Crystal, Symmetry, Case, Theory, Ionization energy [eV]
Ag2 Hg1 I2 S1, Cmc2_1, "(100) face, 6.8 Å film", HSE, 6.52